Calculated properties

Compound & Symmetry & Case & Theory & Result \\
\hline
CuPd$_{7}$ & I4/mmm & with the lattice vectors of Ag$_{7}$Cu & SevenNet-l3i5 (machine-learned potential) & shear modulus (Hill average) 20.95 GPa; Young's modulus (Hill average) 56.35 GPa; elastic constant C11 74.00 GPa; elastic constant C12 53.71 GPa; elastic constant C13 53.40 GPa; elastic constant C33 76.33 GPa \\
BaCo$_{2}$O$_{3}$ & Cmmm & - & PET-OMat-S (machine-learned potential) & shear modulus (Hill average) 40.36 GPa; Young's modulus (Hill average) 104.4 GPa; Poisson's ratio (Hill average) 0.293; longitudinal speed of sound in a polycrystal 5.045 km/s; transverse speed of sound in a polycrystal 2.727 km/s; elastic Debye temperature 363.7 K \\
OScSi & R-3m & - & SevenNet-0 (machine-learned potential) & shear modulus (Hill average) 39.51 GPa; Young's modulus (Hill average) 106.6 GPa; elastic constant C11 174.7 GPa; elastic constant C12 107.7 GPa; elastic constant C13 92.66 GPa; elastic constant C33 137.3 GPa \\
Ni5In2Bi & I4/mmm & - & PET-OMat-S (machine-learned potential) & shear modulus (Hill average) 31.42 GPa; Young's modulus (Hill average) 86.85 GPa; elastic constant C11 135.1 GPa; elastic constant C12 118.9 GPa; elastic constant C13 112.4 GPa; elastic constant C33 150.5 GPa \\
C$_{2}$HfSiTi$_{3}$ & Cmcm & - & MACE-MPA-0 (machine-learned potential) & shear modulus (Hill average) 96.37 GPa; Young's modulus (Hill average) 246.7 GPa; Poisson's ratio (Hill average) 0.280; longitudinal speed of sound in a polycrystal 6.889 km/s; transverse speed of sound in a polycrystal 3.809 km/s; elastic Debye temperature 532.5 K \\
CaF$_{6}$MgRb$_{2}$ & Fm-3m & - & r2SCAN meta-GGA & shear modulus (Hill average) 38.60 GPa; Young's modulus (Hill average) 97.09 GPa; elastic constant C11 132.7 GPa; elastic constant C12 33.75 GPa; elastic constant C44 32.69 GPa \\
full-Heusler TiFe2Ge & Fm-3m & - & DFT (PBEsol) & shear modulus (Hill average) 137.5 GPa; Young's modulus (Hill average) 345.5 GPa; elastic constant C11 416.5 GPa; elastic constant C12 146.1 GPa; elastic constant C44 139.1 GPa; Poisson's ratio (Hill average) 0.256 \\
FeCo3 & I4/mmm & - & SevenNet-l3i5 (machine-learned potential) & shear modulus (Hill average) 72.07 GPa; Young's modulus (Hill average) 188.0 GPa; elastic constant C11 182.6 GPa; elastic constant C12 141.1 GPa; elastic constant C13 145.5 GPa; elastic constant C33 221.5 GPa \\
Ga$_{2}$Hf$_{6}$Ni & P-62m & - & PET-OMat-S (machine-learned potential) & shear modulus (Hill average) 51.38 GPa; Young's modulus (Hill average) 134.1 GPa; elastic constant C11 185.6 GPa; elastic constant C12 77.32 GPa; elastic constant C13 95.25 GPa; elastic constant C33 134.1 GPa \\
BaPb$_{2}$Se$_{4}$Sr & P2/m & - & r2SCAN meta-GGA & shear modulus (Hill average) 25.89 GPa; Young's modulus (Hill average) 65.44 GPa; Poisson's ratio (Hill average) 0.264; longitudinal speed of sound in a polycrystal 3.594 km/s; transverse speed of sound in a polycrystal 2.036 km/s \\
Cd$_{2}$InO$_{6}$Sb & R3 & - & SevenNet-0+D3(BJ) (machine-learned potential) & shear modulus (Hill average) 58.07 GPa; Young's modulus (Hill average) 154.2 GPa; elastic constant C11 266.2 GPa; elastic constant C12 144.2 GPa; elastic constant C13 103.4 GPa; elastic constant C33 167.4 GPa \\
CGaRh$_{3}$ & Pm-3m & - & SOGGA & shear modulus (Hill average) 91.10 GPa; Young's modulus (Hill average) 244.5 GPa; elastic constant C11 431.2 GPa; elastic constant C12 170.7 GPa; elastic constant C44 71.49 GPa; Poisson's ratio (Hill average) 0.342 \\
Co2PtCu & Pmmm & - & PET-OMat-S (machine-learned potential) & shear modulus (Hill average) 81.65 GPa; Young's modulus (Hill average) 213.4 GPa; Poisson's ratio (Hill average) 0.307; longitudinal speed of sound in a polycrystal 4.837 km/s; transverse speed of sound in a polycrystal 2.553 km/s; elastic Debye temperature 366.4 K \\
Be4HgTe5 & I-4m2 & - & PET-OMat-S+D3(BJ) (machine-learned potential) & shear modulus (Hill average) 30.71 GPa; Young's modulus (Hill average) 78.06 GPa; elastic constant C11 102.1 GPa; elastic constant C12 23.78 GPa; elastic constant C13 43.00 GPa; elastic constant C33 87.35 GPa \\
NbRu5Ge4 & P4/mmm & - & PET-OMat-S (machine-learned potential) & shear modulus (Hill average) 69.10 GPa; Young's modulus (Hill average) 186.7 GPa; elastic constant C11 353.9 GPa; elastic constant C12 122.8 GPa; elastic constant C13 143.4 GPa; elastic constant C33 353.8 GPa \\
CoCu & Pmma & - & SevenNet-l3i5 (machine-learned potential) & shear modulus (Hill average) 59.34 GPa; Young's modulus (Hill average) 161.7 GPa; Poisson's ratio (Hill average) 0.363; longitudinal speed of sound in a polycrystal 5.577 km/s; transverse speed of sound in a polycrystal 2.588 km/s; elastic Debye temperature 384.7 K \\